First-principles data

SnSe5 (space group C2/m) by r2SCAN+rVV10 => bulk elastic modulus 33 GPa